Simulation summary

orthorhombic RuV₃ (001) in Cmcm, 8.4 Å film by r²SCAN -> work function Φ 4.71 eV